Hf2ZrPdNiCuAl3 (space group Pm) by PET-OMat-S (machine-learned potential) -> volume 16.6 Å³ per atom
calcium gallium silicide Ca3Ga4Si2, film with its surfaces parallel to the (110) planes, film thickness ~8 Å, plane indexed on the ordered lattice, Y replacing the outermost Ca atoms by GGA-PBEsol -> work function 4.17 eV
Al2Si2P3Br3 (space group P31m), two-dimensional (2D) nanosheet, 4L by r2SCAN+D3(BJ) -> theoretical band gap 2.04 eV
Mg3BN3 (space group P4/mmm), neutral B interstitial, 56-atom cell, from the pure elements by AM05 (remark: doubtful: it includes the strain energy of another functional's geometry) -> defect formation energy 1.44 eV
Cd6Se5Te (space group P31m) by GGA-PBEsol -> lowest optical phonon at the zone centre (negative if imaginary) 31.84 cm⁻¹
La-Ir-Zn-Pd compound La2Ir2ZnPd (space group C2/m) by HSE06 hybrid DFT -> density of states within about 0.4 eV of the Fermi level 0.327 states/eV per atom, shear modulus (Hill average) 45.14 GPa, Young's modulus (Hill average) 121.2 GPa, energy of mixing from LaIrPd and LaIrZn in the Imma structure -88.56 meV/atom, Poisson's ratio (Hill average) 0.342, longitudinal speed of sound in a polycrystal 3.960 km/s
Ru-Rh-Co compound RuRh2Co2 (space group P3m1), gold incorporated on the cobalt sublattice (next to 9 Co and 3 Rh), Au doping level: 8.33% by r2SCAN meta-GGA -> density of states within about 0.4 eV of the Fermi level 1.109 states/eV per atom, spin polarisation near the Fermi level -12.13 %, net spin moment of the cell 22.69 μB, largest spin moment on one atom 2.007 μB
yttrium tungsten nitride YWN3 (space group Pmc2_1), (010) surface, film thickness 5.9 Å by GGA-PBEsol -> electron affinity 3.90 eV
NbW2S5Te, neutral tungsten monovacancy (next to 4 S and 2 Te) in a sheet, supercell of 27 atoms by r2SCAN+SOC (remark: doubtful) -> work function 5.24 eV
ordered In0.125Ga0.875Se0.75S0.25 (space group P3m1), zinc incorporated on the indium sublattice, substitution level 1/4 by r2SCAN+D3(BJ) -> lattice constant a 3.742 Å, lattice constant c 31.73 Å, mean distance from the doped site to its 4 nearest neighbours 2.431 Å, change in volume per atom -1.254 %
Zr3MoW (space group Cmcm) by r2SCAN meta-GGA -> density of states within about 0.4 eV of the Fermi level 1.336 states/eV per atom, energy of mixing from Zr3W2 and Zr3Mo2 in the I4/mmm structure 1.283 meV/atom
monoclinic Ag2CO3, tin incorporated on the silver sublattice, substitution level 1/12 by r2SCAN meta-GGA -> substitution energy -0.32 eV
Ga5AlAsSb5 (space group P3m1), neutral antimony monovacancy (site 4 of 5), supercell of 36 atoms by r2SCAN meta-GGA -> mean outward shift of the defect site's first shell of neighbours -0.639 Å, largest shift of a host atom 1.696 Å
scandium palladium arsenide ScPd5As (space group P4/mmm), aluminum incorporated on the arsenic sublattice, substitution level 1/4 by GGA-PBEsol -> substitution energy -0.70 eV
(001)-oriented MnP-type RhSb surface, film thickness 15.8 Å by HSE06 hybrid DFT -> theoretical band gap 0.00 eV
WSTe (space group Cm), neutral tellurium-on-sulfur antisite (site 4 of 4), supercell of 24 atoms by BEEF-vdW -> theoretical widest gap near the Fermi level 0.757 eV, theoretical gap between filled and empty levels 0.757 eV
PtTeSe4 (space group P-1), two-dimensional (2D) nanosheet, 3L by rVV10 -> electron affinity 4.93 eV
PbSnSTe (space group P-1), arsenic incorporated on the tellurium sublattice (next to 4 Pb and 2 Sn), substitution level 1/8 by HSE06 hybrid DFT -> theoretical gap between filled and empty levels 0.000 eV
calcium lanthanum gallium silicide CaLaGaSi (space group Amm2), tin incorporated on the silicon sublattice, substitution level 1/7 by r2SCAN+rVV10 -> substitution energy -0.12 eV
Zn2Si33C35 (space group P1), closely spaced impurity pair by PET-OMat-S (machine-learned potential) -> interaction energy of the pair (negative for attraction) 0.129 eV
YSeF (space group P-6m2) by HISS -> theoretical widest gap near the Fermi level 2.741 eV, theoretical gap between filled and empty levels 2.741 eV
SnB2TiO6 (space group R-3), bismuth incorporated on the titanium sublattice, substitution level 1/4 by HISS (remark: doubtful: the cells may differ in a second way, such as a distortion that only some of them made, so their differences needn't come from the stated change) -> theoretical widest gap near the Fermi level 2.054 eV, theoretical gap between filled and empty levels 2.054 eV
ordered In0.25Al0.75P0.25As0.75 (space group R3m), cadmium incorporated on the indium sublattice, substitution level 1/4 by GGA-PBEsol -> theoretical widest gap near the Fermi level 1.169 eV, theoretical gap between filled and empty levels 0.000 eV
copper nickel telluride CuNi5Te8 (space group I-4m2), neutral nickel monovacancy (4-fold site), supercell of 28 atoms by rMS-RPBEl -> density of states within about 0.4 eV of the Fermi level 0.595 states/eV per atom